First-principles data

Q: What does mBJ give for ramsdellite O2Ti (space group Pnma, No. 62)?
A: The energy at which optical absorption first reaches 10 per micrometre is 3.923 eV, the reflectance R at λ = 589 nm is 16.83 %, the RI at 589 nm is 2.391, the extinction coefficient at 589 nm is 0.000, the RI at 193 nm is 2.312 and the extinction coefficient at 193 nm is 1.480.
As measured, O2Ti (anatase, I41/amd) has a refractive index of 2.54 (at 550 nm).

Q: What does mBJ give for Al3Ru (space group P42/mnm, No. 136)?
A: The energy at which optical absorption first reaches 10 per micrometre is 1.126 eV, the reflectance R at λ = 589 nm is 43.83 %, the RI at 589 nm is 4.305, the extinction coefficient at 589 nm is 1.585, the RI at 193 nm is 1.352 and the extinction coefficient at 193 nm is 2.643.

Q: What does mBJ give for Al2SeSTe (space group Cc)?
A: The energy at which optical absorption first reaches 10 per micrometre is 3.483 eV, the reflectance R at λ = 589 nm is 17.67 %, the RI at 589 nm is 2.451, the extinction coefficient at 589 nm is 0.000, the RI at 193 nm is 2.253 and the extinction coefficient at 193 nm is 2.009.

Task: estimate the SCAN result for Cs2O4Rb2Rh (space group Cm, No. 8).
Answer: energy at which optical absorption first reaches 10 per micrometre 2.010 eV, reflectance R at λ = 589 nm 23.71 %, RI at 589 nm 2.690, extinction coefficient at 589 nm 0.699, RI at 193 nm 1.907 and extinction coefficient at 193 nm 0.857

Task: estimate the PBEsol result for Ag2CuTe4V (space group P-42m, No. 111).
Answer: energy at which optical absorption first reaches 10 per micrometre 1.188 eV, reflectance R at λ = 589 nm 38.55 %, RI at 589 nm 2.793, extinction coefficient at 589 nm 1.948, RI at 193 nm 1.927 and extinction coefficient at 193 nm 2.037

Q: What does r²SCAN give for BaH6MgSr (space group P3m1, No. 156)?
A: The energy at which optical absorption first reaches 10 per micrometre is 4.066 eV, the reflectance R at λ = 589 nm is 13.74 %, the RI at 589 nm is 2.178, the extinction coefficient at 589 nm is 0.000, the RI at 193 nm is 1.861 and the extinction coefficient at 193 nm is 1.590.

Task: estimate the PBEsol result for F4MgO4V3 (space group Pm, No. 6).
Answer: energy at which optical absorption first reaches 10 per micrometre 0.425 eV, reflectance R at λ = 589 nm 8.931 %, RI at 589 nm 1.579, extinction coefficient at 589 nm 0.533, RI at 193 nm 2.018 and extinction coefficient at 193 nm 0.912

Q: What does mBJ give for C (space group Fd-3m, No. 227)?
A: The energy at which optical absorption first reaches 10 per micrometre is 6.675 eV, the reflectance R at λ = 589 nm is 15.64 %, the RI at 589 nm is 2.308, the extinction coefficient at 589 nm is 0.000, the RI at 193 nm is 2.822 and the extinction coefficient at 193 nm is 0.028.
In experiments on it, the refractive index is 2.42 (diamond, visible light).

Task: estimate the r²SCAN result for Hg2S2SeTe7Zn8 (space group C2, No. 5).
Answer: energy at which optical absorption first reaches 10 per micrometre 2.006 eV, reflectance R at λ = 589 nm 28.89 %, RI at 589 nm 3.200, extinction coefficient at 589 nm 0.601, RI at 193 nm 1.925 and extinction coefficient at 193 nm 2.168

Q: What does M08-SO give for Cd7SeTe7Zn (space group Pmm2, No. 25)?
A: The energy at which optical absorption first reaches 10 per micrometre is 3.750 eV, the reflectance R at λ = 589 nm is 19.21 %, the RI at 589 nm is 2.560 and the RI at 193 nm is 3.113.

Q: What does PBEsol give for As2OSi2 (space group Cmc21, No. 36)?
A: The energy at which optical absorption first reaches 10 per micrometre is 2.280 eV, the reflectance R at λ = 589 nm is 34.23 %, the RI at 589 nm is 3.799, the extinction coefficient at 589 nm is 0.274, the RI at 193 nm is 1.453 and the extinction coefficient at 193 nm is 2.340.

Task: estimate the HSE06 result for BiIr2SbSe2 (space group P21, No. 4).
Answer: energy at which optical absorption first reaches 10 per micrometre 2.137 eV, reflectance R at λ = 589 nm 43.32 %, RI at 589 nm 4.813, extinction coefficient at 589 nm 0.415, RI at 193 nm 1.999 and extinction coefficient at 193 nm 2.385